{"formula": "amorphous InGaZnO4 quenched at 270 K/ps", "case": "In atom (bonded to 5 O; 2.80 Å from the defect) at interstitial H (charge -1; as H on metal; nearest metals In at 1.8 Å, In at 2.8 Å, Zn at 3.1 Å, Ga at 3.1 Å and Zn at 3.3 Å)", "xc": "HSE06 on r²SCAN geometries", "remark": "such values missed their lab check, which had only other elements; a learned potential made the glass; usually not the lowest form at this charge", "quadrupole coupling C_Q of ¹¹⁵In [MHz]": -332}